Simulation summary

GGA-PBE gives ZrGe3O8 (No. 6) a ΔHf of -2.0 eV atom⁻¹.
GGA-PBEsol predicts that ordered ZnTe0.5S0.25Se0.25 (No. 1) has a ΔHf of -0.5 eV atom⁻¹.